r²SCAN+rVV10 predicts that Ba substitutional at the Mo site of freestanding single-layer 2H-MoS<sub>2</sub> (remark: a further charge may be stable) has a most stable charge with Fermi level in mid gap of 0.00 e.